With MACE-MPA-0 (machine-learned potential), we obtain for Ge₄TeS₃ [#221] (remark: doubtful: the cell and its end members may not have kept one structure) a ΔH_mix relative to GeS (Fm-3m) and GeTe (Fm-3m) of 57.85 meV atom⁻¹.
With hybrid DFT (HSE06), we obtain for Ge2TeS [P4/mmm] (remark: doubtful: it includes the strain energy of another functional's geometry) a ΔH_mix relative to GeS (Fm-3m) and GeTe (Fm-3m) of 115.8 meV atom⁻¹.
With DFT-PBE, we obtain for Ge4Te3S [Pm-3m] (remark: doubtful: the cell and its end members may not have kept one structure) a ΔH_mix relative to GeS (Fm-3m) and GeTe (Fm-3m) of 67.98 meV atom⁻¹.